Relaxed structures from a DFT study of Be on Si's site next to vanadium (V, which isn't a vacancy) on Si's site in SiC (P63mc)

They can include metastable forms and reference structures, such as a clean host or a free molecule. Learned potentials proposed many of the starting structures, and made any amorphous part.

A periodic cell (BeC200Si198V, net moment 1 μB), relaxed in HSE06:
400
Lattice="15.3638 0 0 -7.6819 13.3055 0 0 0 20.1123" pbc="T T T"
Si 0 0 -0.001
Si 3.073 0 -0.001
Si 6.145 0 0
Si 9.217 0 0.001
Si 12.291 0 0
Si -1.536 2.661 -0.001
Si 1.536 2.66 -0.001
Si 4.609 2.66 -0.001
Si 7.681 2.66 0
Si 10.754 2.661 0
Si -3.073 5.322 0
Si 0 5.322 -0.001
Si 6.146 5.322 -0.002
Si 9.218 5.322 0
Si -4.609 7.984 -0.001
Si -1.537 7.984 0
Si 1.536 7.984 0
Si 4.609 7.983 -0.001
Si 7.682 7.984 -0.001
Si -6.145 10.645 -0.001
Si -3.073 10.646 0
Si -0.001 10.645 0
Si 3.072 10.645 0
Si 6.146 10.645 -0.001
C -0.001 0 1.884
C 3.072 -0.001 1.883
C 6.144 -0.001 1.884
C 9.217 0 1.885
C 12.29 0 1.885
C -1.537 2.661 1.885
C 1.536 2.66 1.884
C 4.608 2.659 1.885
C 7.681 2.66 1.885
C 10.754 2.661 1.886
C -3.073 5.322 1.885
C -0.001 5.322 1.885
C 3.071 5.322 1.883
C 6.146 5.322 1.883
C 9.218 5.322 1.885
C -4.61 7.984 1.885
C -1.537 7.984 1.885
C 1.536 7.983 1.885
C 4.609 7.983 1.885
C 7.682 7.983 1.885
C -6.146 10.644 1.884
C -3.073 10.646 1.886
C -0.001 10.645 1.885
C 3.072 10.644 1.885
C 6.145 10.644 1.885
Si -0.001 1.773 2.514
Si 3.071 1.77 2.515
Si 6.146 1.77 2.516
Si 9.217 1.773 2.515
Si 12.29 1.774 2.514
Si -1.537 4.435 2.514
Si 1.536 4.434 2.513
Si 4.609 4.434 2.508
Si 7.682 4.434 2.514
Si 10.754 4.435 2.514
Si -3.073 7.097 2.514
Si -0.001 7.097 2.514
Si 3.072 7.096 2.513
Si 6.145 7.095 2.513
Si 9.218 7.096 2.514
Si -4.609 9.758 2.514
Si -1.537 9.759 2.515
Si 1.535 9.758 2.515
Si 4.608 9.757 2.514
Si 7.682 9.758 2.513
Si -6.145 12.419 2.516
Si -3.074 12.421 2.522
Si -0.003 12.42 2.519
Si 3.071 12.419 2.515
Si 6.145 12.419 2.514
C -0.001 1.774 4.406
C 3.069 1.77 4.405
C 6.147 1.77 4.404
C 9.217 1.774 4.407
C 12.29 1.774 4.406
C -1.537 4.435 4.406
C 1.535 4.435 4.405
C 4.608 4.439 4.399
C 7.682 4.434 4.406
C 10.754 4.435 4.406
C -3.073 7.097 4.406
C -0.001 7.096 4.406
C 3.072 7.096 4.406
C 6.145 7.095 4.406
C 9.218 7.096 4.406
C -4.61 9.757 4.406
C -1.537 9.758 4.406
C 1.535 9.758 4.406
C 4.608 9.756 4.406
C 7.68 9.756 4.405
C -6.146 12.419 4.404
C -3.075 12.42 4.41
C -0.005 12.421 4.406
C 3.071 12.419 4.406
C 6.143 12.418 4.406
Si 12.288 -0.001 5.027
Si 4.609 2.648 5.01
Si -1.538 2.66 5.026
Si 1.537 2.661 5.024
Si 7.679 2.659 5.029
Si 10.753 2.66 5.027
Si -3.074 5.323 5.026
Si -0.001 5.323 5.026
Si 3.072 5.32 5.025
Si 6.145 5.319 5.026
Si 9.218 5.321 5.027
Si -4.61 7.985 5.026
Si -1.537 7.985 5.026
Si 1.535 7.985 5.026
Si 4.608 7.982 5.026
Si 7.681 7.983 5.025
Si -6.147 10.647 5.023
Si -3.072 10.649 5.025
Si -0.002 10.65 5.028
Si 3.071 10.645 5.027
Si 6.144 10.644 5.025
Si -7.681 13.303 5.025
Si 1.53 13.304 5.031
Si 3.078 -0.001 5.057
Si 6.136 0.002 5.064
C 3.059 0.002 6.923
C 6.141 0.013 6.922
C 9.218 0.003 6.917
C 12.288 0 6.914
C 15.355 0.002 6.915
C 1.528 2.662 6.912
C 7.688 2.658 6.915
C 10.755 2.661 6.914
C 13.824 2.662 6.914
C 4.608 2.796 6.866
C -3.073 5.323 6.913
C -0.003 5.323 6.913
C 3.068 5.327 6.913
C 6.148 5.325 6.913
C 9.22 5.321 6.914
C -4.609 7.984 6.914
C -1.537 7.984 6.913
C 1.535 7.985 6.913
C 4.608 7.982 6.914
C 7.681 7.982 6.913
C -3.071 10.646 6.912
C -0.001 10.645 6.914
C 3.072 10.644 6.913
C 6.144 10.644 6.913
C 9.214 10.639 6.913
Si 1.547 0.881 7.512
Si 7.654 0.875 7.538
Si 10.749 0.886 7.54
Si 13.823 0.887 7.539
Si -0.006 3.548 7.54
Si 9.219 3.545 7.542
Si 12.289 3.549 7.541
Si -1.538 6.211 7.54
Si 1.53 6.212 7.543
Si 4.609 6.207 7.542
Si 7.686 6.209 7.542
Si 10.755 6.21 7.541
Si -3.072 8.875 7.539
Si -0.003 8.875 7.541
Si 3.072 8.871 7.541
Si 6.145 8.87 7.54
Si 9.219 8.869 7.539
Si -4.607 11.545 7.508
Si 1.534 11.535 7.539
Si 4.607 11.532 7.54
Si 7.68 11.533 7.536
Si -1.54 11.561 7.534
Be 4.596 0.672 7.589
Si 3.053 3.542 7.551
Si 6.165 3.539 7.552
C 1.489 0.924 9.42
C 7.685 0.887 9.437
C 10.753 0.888 9.434
C 13.819 0.889 9.434
C 6.149 3.549 9.438
C 9.218 3.548 9.435
C 12.289 3.549 9.434
C -0.007 3.557 9.434
C 3.068 3.556 9.437
C -1.538 6.21 9.433
C 1.535 6.212 9.435
C 4.61 6.21 9.435
C 7.683 6.208 9.434
C 10.754 6.209 9.434
C -3.068 8.863 9.433
C 0.001 8.869 9.434
C 3.073 8.87 9.434
C 6.145 8.87 9.434
C 9.216 8.864 9.433
C -4.6 11.476 9.417
C -1.528 11.527 9.433
C 1.539 11.531 9.434
C 4.609 11.532 9.434
C 7.68 11.531 9.432
C 4.633 0.898 9.468
V 3.091 0.013 9.958
Si 9.218 -0.001 10.055
Si 12.285 -0.001 10.056
Si 1.531 2.69 10.063
Si 4.605 2.671 10.054
Si 7.684 2.657 10.057
Si 10.753 2.661 10.055
Si 13.823 2.663 10.056
Si -3.074 5.322 10.055
Si -0.003 5.329 10.057
Si 3.072 5.33 10.057
Si 6.146 5.324 10.057
Si 9.219 5.321 10.055
Si -4.608 7.981 10.055
Si -1.532 7.981 10.056
Si 1.537 7.985 10.055
Si 4.609 7.984 10.055
Si 7.679 7.98 10.056
Si -3.046 10.631 10.058
Si 0.006 10.643 10.054
Si 3.073 10.645 10.055
Si 6.141 10.642 10.054
Si 9.204 10.634 10.059
Si -1.523 13.296 10.059
Si 7.662 13.298 10.06
C 3.076 0.003 11.922
C 9.222 0 11.943
C 12.291 0 11.942
C 15.36 0.001 11.94
C -1.537 2.662 11.941
C 1.534 2.667 11.943
C 4.613 2.671 11.941
C 7.684 2.662 11.943
C 10.755 2.662 11.942
C -3.073 5.323 11.941
C 0 5.325 11.943
C 3.073 5.325 11.943
C 6.147 5.325 11.943
C 9.219 5.323 11.942
C -4.608 7.983 11.941
C -1.535 7.983 11.942
C 1.537 7.984 11.942
C 4.61 7.984 11.942
C 7.682 7.983 11.942
C -3.068 10.641 11.94
C 0.003 10.644 11.942
C 3.074 10.645 11.942
C 6.146 10.645 11.941
C 9.218 10.641 11.94
C -1.525 13.304 11.946
Si -0.002 1.777 12.571
Si 3.078 1.79 12.559
Si 6.149 1.775 12.569
Si 9.22 1.774 12.571
Si 12.29 1.774 12.571
Si -1.537 4.437 12.571
Si 1.536 4.442 12.574
Si 4.611 4.442 12.574
Si 7.683 4.436 12.571
Si 10.755 4.435 12.571
Si -3.072 7.096 12.571
Si 0.001 7.098 12.572
Si 3.073 7.099 12.572
Si 6.146 7.097 12.572
Si 9.219 7.096 12.571
Si -4.607 9.756 12.569
Si -1.53 9.755 12.573
Si 1.538 9.758 12.572
Si 4.609 9.758 12.571
Si 7.679 9.755 12.572
Si -6.154 12.414 12.556
Si -3.056 12.415 12.559
Si 0.008 12.417 12.575
Si 3.073 12.418 12.572
Si 6.141 12.417 12.572
C 0 1.775 14.46
C 3.074 1.775 14.453
C 6.146 1.775 14.461
C 9.219 1.774 14.463
C 12.292 1.774 14.462
C -1.536 4.436 14.462
C 1.537 4.437 14.463
C 4.61 4.438 14.464
C 7.682 4.436 14.463
C 10.755 4.436 14.462
C -3.072 7.097 14.462
C 0.001 7.097 14.463
C 3.073 7.098 14.463
C 6.146 7.097 14.463
C 9.219 7.097 14.462
C -4.608 9.758 14.459
C -1.535 9.758 14.463
C 1.538 9.758 14.463
C 4.61 9.758 14.463
C 7.682 9.758 14.462
C -6.144 12.42 14.451
C -3.072 12.419 14.453
C 0.003 12.418 14.465
C 3.074 12.418 14.463
C 6.146 12.419 14.462
Si 0.001 0.001 15.081
Si 3.074 0.001 15.077
Si 6.148 0.001 15.081
Si 9.22 0 15.086
Si 12.291 0.001 15.085
Si -1.537 2.662 15.084
Si 1.537 2.662 15.081
Si 4.611 2.663 15.081
Si 7.683 2.662 15.084
Si 10.755 2.662 15.084
Si -3.073 5.323 15.084
Si 0 5.323 15.085
Si 3.074 5.324 15.086
Si 6.147 5.323 15.085
Si 9.219 5.323 15.084
Si -4.608 7.983 15.083
Si -1.536 7.984 15.085
Si 1.537 7.984 15.085
Si 4.61 7.984 15.085
Si 7.683 7.984 15.084
Si -6.144 10.645 15.08
Si -3.072 10.645 15.081
Si 0.002 10.644 15.086
Si 3.074 10.645 15.085
Si 6.146 10.645 15.085
C 0.001 0 16.966
C 3.073 0 16.963
C 6.145 0 16.967
C 9.219 0 16.971
C 12.292 0 16.97
C -1.536 2.661 16.969
C 1.537 2.661 16.967
C 4.609 2.661 16.967
C 7.682 2.661 16.969
C 10.755 2.661 16.97
C -3.073 5.323 16.97
C 0 5.323 16.97
C 3.073 5.323 16.97
C 6.146 5.323 16.97
C 9.219 5.323 16.969
C -4.609 7.984 16.969
C -1.536 7.984 16.97
C 1.537 7.984 16.97
C 4.609 7.984 16.97
C 7.682 7.984 16.969
C -6.145 10.646 16.966
C -3.072 10.646 16.967
C 0.001 10.644 16.97
C 3.073 10.645 16.97
C 6.146 10.645 16.969
Si 1.537 0.887 17.596
Si 4.609 0.887 17.596
Si 7.682 0.887 17.598
Si 10.755 0.887 17.6
Si 13.828 0.887 17.598
Si 0 3.548 17.598
Si 3.073 3.548 17.598
Si 6.146 3.548 17.598
Si 9.218 3.548 17.599
Si 12.291 3.548 17.599
Si -1.536 6.21 17.599
Si 1.536 6.21 17.599
Si 4.61 6.21 17.599
Si 7.683 6.21 17.599
Si 10.755 6.21 17.599
Si -3.073 8.871 17.598
Si 0 8.871 17.6
Si 3.073 8.871 17.6
Si 6.146 8.871 17.599
Si 9.219 8.871 17.598
Si -4.609 11.532 17.596
Si -1.536 11.532 17.598
Si 1.537 11.532 17.6
Si 4.609 11.532 17.599
Si 7.682 11.532 17.597
C 1.537 0.887 19.488
C 4.609 0.886 19.487
C 7.681 0.887 19.489
C 10.755 0.887 19.49
C 13.828 0.887 19.489
C 0 3.548 19.489
C 3.073 3.548 19.489
C 6.145 3.548 19.489
C 9.218 3.548 19.49
C 12.291 3.548 19.49
C -1.537 6.21 19.49
C 1.536 6.21 19.49
C 4.609 6.209 19.49
C 7.682 6.209 19.49
C 10.755 6.21 19.49
C -3.073 8.871 19.49
C 0 8.871 19.491
C 3.073 8.87 19.491
C 6.145 8.87 19.49
C 9.218 8.871 19.489
C -4.609 11.532 19.488
C -1.537 11.531 19.489
C 1.536 11.532 19.491
C 4.609 11.532 19.49
C 7.682 11.532 19.489
Si 3.072 5.322 20.11

A periodic cell (BeC200Si198V, charge -1), relaxed in HSE06:
400
Lattice="15.3638 0 0 -7.6819 13.3055 0 0 0 20.1123" pbc="T T T"
Si 0.002 -0.001 0.004
Si 3.073 -0.001 0.005
Si 6.144 -0.001 0.003
Si 9.217 0 0.001
Si 12.292 0 0.002
Si -1.536 2.661 0.002
Si 1.536 2.66 0.002
Si 4.609 2.66 0.002
Si 7.681 2.661 0.001
Si 10.755 2.661 0.001
Si -3.073 5.323 0.001
Si -0.001 5.322 0.001
Si 3.072 5.322 0.001
Si 6.145 5.322 0.002
Si 9.218 5.323 0.001
Si -4.609 7.985 0.003
Si -1.538 7.984 0.001
Si 1.536 7.984 0
Si 4.609 7.984 0.001
Si 7.682 7.984 0.002
Si -6.144 10.645 0.005
Si -3.074 10.645 0.004
Si -0.001 10.645 0.001
Si 3.072 10.645 0.001
Si 6.147 10.645 0.002
C 0.002 -0.001 1.887
C 6.144 -0.001 1.887
C 9.218 0 1.885
C 12.292 0 1.886
C -1.536 2.661 1.886
C 1.537 2.66 1.885
C 4.609 2.661 1.885
C 7.682 2.661 1.885
C 10.755 2.661 1.886
C -3.073 5.322 1.885
C 0 5.322 1.885
C 3.073 5.322 1.885
C 6.145 5.322 1.885
C 9.219 5.322 1.885
C -4.609 7.985 1.887
C -1.536 7.983 1.884
C 1.536 7.983 1.885
C 4.609 7.984 1.885
C 7.682 7.984 1.885
C -6.144 10.645 1.887
C -3.073 10.644 1.886
C 0 10.645 1.884
C 3.073 10.645 1.885
C 6.147 10.645 1.885
C -4.609 13.304 1.887
Si 0.002 1.772 2.519
Si 3.073 1.77 2.523
Si 6.144 1.773 2.517
Si 9.218 1.774 2.516
Si 12.292 1.774 2.516
Si -1.536 4.435 2.516
Si 1.537 4.433 2.517
Si 4.609 4.434 2.517
Si 7.682 4.435 2.516
Si 10.755 4.436 2.516
Si -3.073 7.098 2.517
Si -0.001 7.096 2.516
Si 3.073 7.096 2.516
Si 6.147 7.097 2.517
Si 9.219 7.098 2.517
Si -4.608 9.761 2.529
Si -1.538 9.758 2.52
Si 1.536 9.758 2.516
Si 4.611 9.758 2.517
Si 7.685 9.759 2.523
Si -6.142 12.416 2.53
Si -3.075 12.416 2.529
Si -0.001 12.418 2.517
Si 3.073 12.419 2.516
Si 6.149 12.418 2.519
C 0.001 1.773 4.408
C 3.074 1.771 4.405
C 6.146 1.775 4.406
C 9.219 1.774 4.406
C 12.292 1.774 4.407
C -1.536 4.434 4.407
C 1.537 4.434 4.406
C 4.61 4.435 4.406
C 7.682 4.435 4.406
C 10.755 4.435 4.406
C -3.073 7.096 4.406
C 0.001 7.095 4.406
C 3.073 7.096 4.406
C 6.146 7.096 4.406
C 9.218 7.096 4.406
C -4.607 9.759 4.413
C -1.535 9.757 4.403
C 1.538 9.757 4.406
C 4.611 9.758 4.406
C 7.685 9.758 4.405
C -6.142 12.416 4.413
C -3.073 12.416 4.413
C 0.001 12.419 4.406
C 3.074 12.419 4.407
C 6.147 12.418 4.408
Si 9.218 -0.001 5.028
Si -1.533 2.659 5.029
Si 1.542 2.655 5.033
Si 4.605 2.657 5.032
Si 7.68 2.661 5.028
Si 10.755 2.661 5.028
Si -3.072 5.324 5.028
Si 0.002 5.32 5.028
Si 3.073 5.321 5.028
Si 6.145 5.323 5.028
Si 9.218 5.324 5.028
Si -4.611 7.99 5.029
Si -1.536 7.986 5.028
Si 1.537 7.983 5.027
Si 4.611 7.984 5.028
Si 7.683 7.989 5.032
Si -0.002 10.643 5.028
Si 3.075 10.644 5.028
Si 6.153 10.643 5.033
Si -7.673 13.3 5.036
Si -1.542 13.304 5.029
Si 4.613 13.304 5.029
Si -6.137 10.648 5.078
Si -3.076 10.647 5.072
Si -4.608 13.296 5.078
C 3.077 0.002 6.925
C 6.147 0.005 6.912
C 9.22 0.002 6.915
C 12.293 0.001 6.915
C -1.536 2.659 6.915
C 1.534 2.66 6.917
C 4.615 2.663 6.916
C 7.683 2.662 6.913
C 10.755 2.661 6.914
C 0 5.319 6.914
C 3.073 5.322 6.914
C 6.146 5.322 6.914
C 9.218 5.321 6.913
C 12.29 5.32 6.915
C -1.534 7.973 6.915
C 1.537 7.983 6.913
C 4.609 7.983 6.914
C 7.683 7.977 6.916
C 10.751 7.98 6.912
C -3.055 10.634 6.928
C 0.01 10.647 6.915
C 3.076 10.646 6.914
C 6.145 10.647 6.917
C 9.219 10.64 6.925
C -7.678 13.304 6.917
Si 1.569 0.859 7.531
Si 4.579 0.865 7.528
Si 7.677 0.887 7.538
Si 10.757 0.886 7.54
Si 13.839 0.881 7.54
Si 0.005 3.542 7.539
Si 3.073 3.542 7.537
Si 6.142 3.547 7.539
Si 9.218 3.549 7.539
Si 12.293 3.546 7.54
Si -1.535 6.207 7.538
Si 1.536 6.208 7.539
Si 4.61 6.209 7.539
Si 7.681 6.213 7.539
Si 10.753 6.214 7.538
Si -3.08 8.89 7.506
Si -0.004 8.872 7.534
Si 3.074 8.871 7.539
Si 6.151 8.874 7.537
Si 9.222 8.907 7.528
Be -4.6 11.526 7.461
Si -1.557 11.528 7.506
Si 1.539 11.532 7.538
Si 4.617 11.53 7.539
Si 7.723 11.517 7.531
C 1.537 0.889 9.434
C 4.611 0.9 9.433
C 7.69 0.9 9.433
C 10.757 0.887 9.434
C 13.83 0.886 9.434
C 0 3.546 9.434
C 9.22 3.548 9.434
C 12.292 3.546 9.434
C 3.071 3.552 9.434
C 6.146 3.552 9.435
C -1.534 6.201 9.433
C 1.535 6.21 9.434
C 4.608 6.21 9.434
C 7.679 6.207 9.435
C 10.748 6.196 9.433
C -3.089 8.802 9.415
C -0.002 8.872 9.431
C 3.071 8.871 9.434
C 6.142 8.87 9.434
C 9.209 8.862 9.433
C 1.545 11.534 9.433
C 4.611 11.532 9.434
C 7.68 11.53 9.434
C -1.485 11.58 9.415
C -4.63 11.543 9.517
V -3.101 10.661 9.923
Si -7.675 13.302 10.048
Si 3.079 0.015 10.053
Si 6.145 0.033 10.053
Si 9.22 0.003 10.052
Si 12.295 0 10.052
Si -1.535 2.658 10.052
Si 1.538 2.658 10.051
Si 4.608 2.666 10.051
Si 7.682 2.668 10.054
Si 10.755 2.661 10.053
Si 0.002 5.318 10.054
Si 3.072 5.322 10.052
Si 6.144 5.323 10.053
Si 9.213 5.318 10.054
Si 12.289 5.319 10.052
Si -1.53 7.974 10.054
Si 1.537 7.983 10.052
Si 4.609 7.984 10.052
Si 7.677 7.982 10.051
Si 10.726 7.967 10.053
Si 0.011 10.643 10.054
Si 3.078 10.645 10.054
Si 6.149 10.645 10.051
Si 9.209 10.632 10.053
C -0.001 0.001 11.941
C 3.068 0.014 11.946
C 6.146 0.007 11.94
C 9.218 0.002 11.941
C 12.291 0.001 11.941
C -1.537 2.661 11.941
C 1.535 2.665 11.942
C 4.608 2.666 11.942
C 7.681 2.664 11.943
C 10.754 2.662 11.941
C -0.001 5.323 11.942
C 3.071 5.324 11.942
C 6.143 5.324 11.942
C 9.215 5.322 11.943
C 12.289 5.322 11.941
C -1.537 7.98 11.938
C 1.535 7.984 11.94
C 4.607 7.984 11.942
C 7.677 7.982 11.942
C 10.749 7.979 11.94
C -3.076 10.646 11.917
C 0.002 10.647 11.938
C 3.072 10.645 11.942
C 6.142 10.644 11.942
C 9.204 10.641 11.946
Si 0 1.774 12.568
Si 3.071 1.78 12.573
Si 6.143 1.78 12.571
Si 9.217 1.776 12.569
Si 12.291 1.774 12.569
Si -1.537 4.435 12.568
Si 1.535 4.436 12.569
Si 4.607 4.437 12.57
Si 7.679 4.437 12.571
Si 10.753 4.435 12.569
Si -3.077 7.096 12.566
Si 0 7.095 12.569
Si 3.071 7.097 12.569
Si 6.143 7.097 12.57
Si 9.212 7.095 12.571
Si -4.622 9.759 12.552
Si -1.536 9.757 12.55
Si 1.537 9.758 12.569
Si 4.608 9.758 12.569
Si 7.675 9.756 12.573
Si -6.147 12.419 12.565
Si -3.08 12.429 12.552
Si -0.002 12.422 12.566
Si 3.073 12.42 12.568
Si 6.146 12.418 12.568
C -0.001 1.775 14.462
C 3.072 1.778 14.466
C 6.144 1.777 14.463
C 9.217 1.775 14.462
C 12.29 1.775 14.462
C -1.538 4.436 14.462
C 1.535 4.437 14.463
C 4.608 4.437 14.463
C 7.68 4.436 14.463
C 10.753 4.436 14.462
C -3.075 7.097 14.459
C -0.001 7.097 14.461
C 3.071 7.097 14.462
C 6.143 7.097 14.463
C 9.215 7.096 14.463
C -4.61 9.758 14.452
C -1.539 9.759 14.45
C 1.535 9.758 14.461
C 4.607 9.758 14.463
C 7.678 9.756 14.466
C -6.147 12.419 14.46
C -3.074 12.419 14.452
C -0.001 12.42 14.459
C 3.072 12.419 14.462
C 6.144 12.419 14.462
Si 0 0 15.082
Si 3.071 0.001 15.079
Si 6.143 0.001 15.079
Si 9.217 0.001 15.082
Si 12.291 0 15.083
Si -1.537 2.661 15.083
Si 1.535 2.663 15.085
Si 4.608 2.663 15.085
Si 7.681 2.662 15.084
Si 10.754 2.662 15.083
Si -3.074 5.323 15.082
Si -0.001 5.323 15.083
Si 3.071 5.323 15.084
Si 6.144 5.323 15.084
Si 9.217 5.323 15.084
Si -4.611 7.985 15.079
Si -1.538 7.985 15.078
Si 1.535 7.984 15.083
Si 4.607 7.984 15.084
Si 7.679 7.984 15.085
Si -6.147 10.645 15.079
Si -3.075 10.646 15.074
Si -0.003 10.645 15.078
Si 3.072 10.645 15.083
Si 6.144 10.645 15.085
C 0 0 16.969
C 3.073 0 16.967
C 6.144 0 16.966
C 9.217 0.001 16.969
C 12.29 0.001 16.97
C -1.537 2.662 16.969
C 1.535 2.662 16.971
C 4.609 2.662 16.971
C 7.681 2.662 16.97
C 10.754 2.662 16.969
C -3.074 5.323 16.969
C -0.001 5.323 16.969
C 3.072 5.323 16.97
C 6.145 5.323 16.97
C 9.218 5.323 16.97
C -4.61 7.985 16.966
C -1.538 7.985 16.966
C 1.535 7.984 16.969
C 4.608 7.984 16.97
C 7.681 7.983 16.971
C -6.146 10.645 16.967
C -3.074 10.645 16.963
C -0.002 10.645 16.966
C 3.072 10.645 16.969
C 6.144 10.645 16.971
Si 1.536 0.887 17.599
Si 4.608 0.887 17.599
Si 7.68 0.887 17.599
Si 10.754 0.887 17.599
Si 13.828 0.887 17.6
Si -0.001 3.549 17.6
Si 3.072 3.549 17.6
Si 6.145 3.549 17.6
Si 9.218 3.549 17.6
Si 12.291 3.549 17.599
Si -1.537 6.211 17.598
Si 1.535 6.21 17.599
Si 4.608 6.21 17.6
Si 7.681 6.21 17.6
Si 10.754 6.211 17.599
Si -3.074 8.872 17.597
Si -0.002 8.871 17.597
Si 3.072 8.871 17.599
Si 6.145 8.871 17.6
Si 9.218 8.872 17.599
Si -4.61 11.532 17.598
Si -1.539 11.532 17.597
Si 1.535 11.532 17.598
Si 4.608 11.532 17.6
Si 7.682 11.532 17.599
C 1.537 0.887 19.49
C 4.609 0.887 19.49
C 7.681 0.887 19.49
C 10.754 0.887 19.49
C 13.828 0.887 19.491
C 0 3.548 19.49
C 3.072 3.548 19.491
C 6.145 3.548 19.491
C 9.218 3.548 19.49
C 12.291 3.548 19.49
C -1.537 6.21 19.489
C 1.536 6.21 19.49
C 4.609 6.21 19.491
C 7.682 6.21 19.491
C 10.754 6.21 19.49
C -3.073 8.871 19.488
C -0.001 8.871 19.489
C 3.072 8.871 19.49
C 6.145 8.871 19.491
C 9.218 8.871 19.49
C -4.609 11.531 19.489
C -1.537 11.531 19.488
C 1.536 11.532 19.489
C 4.609 11.532 19.49
C 7.683 11.531 19.49
